First-principles data

RuAl in Pm-3m, no. 221, under uniaxial strain perpendicular to (100), in-plane lattice parameters fixed
functional: r2SCAN
remark: run without spin, though a magnetic state lies lower at the highest stress
d(Ru–Ru) (most elongated Ru–Ru bond, tensile strain ε = 15%): 3.428 angstrom

Ru in P6$_{3}$/mmc, no. 194, relaxed shear on the (0001) plane in the [1-100] direction at a fixed hydrostatic pressure of −2 GPa, stress and strain measured from equilibrium at that pressure
functional: r2SCAN
length of the most stretched Ru–Ru bond at 0% shear strain: 2.646 angstrom
length of the most stretched Ru–Ru bond at 1.4% shear strain: 2.664 angstrom
length of the most stretched Ru–Ru bond at 3.5% shear strain: 2.695 angstrom
length of the most stretched Ru–Ru bond at 7% shear strain: 2.754 angstrom
length of the most stretched Ru–Ru bond at 10.5% shear strain: 2.833 angstrom
length of the most stretched Ru–Ru bond at 12.2% shear strain: 2.884 angstrom

RuSi in Pm-3m, in tension along [100], other stresses relaxed
functional: r2SCAN
d(Ru–Ru) (most elongated Ru–Ru bond, tensile strain ε = 0%): 2.913 angstrom
d(Ru–Ru) (most elongated Ru–Ru bond, tensile strain ε = 1%): 2.942 angstrom
d(Ru–Ru) (most elongated Ru–Ru bond, tensile strain ε = 2.5%): 2.986 angstrom
d(Ru–Ru) (most elongated Ru–Ru bond, tensile strain ε = 5%): 3.059 angstrom
d(Ru–Ru) (most elongated Ru–Ru bond, tensile strain ε = 7.5%): 3.132 angstrom